First-principles data

Crystal; System; Theory; Ir 4f7/2 binding energy (referenced to the Fermi level, calibrated to one measured line) [eV]; Iridium 4f7/2 core-electron binding energy shift (ΔCEBE) from the same level in the substrate [eV]
adsorbate-free Ir(111); "surface Ir atom (bonded to 9 Ir, and to N of the adsorbate; 0.1 Å above the adsorbate-free surface's top heavy atom; one of 2 alike) beside intact adsorbed NH2, surface concentration Γ = 0.98 nm⁻²"; PBEsol ΔSCF on r2SCAN+rVV10 geometries; 60.65; -0.16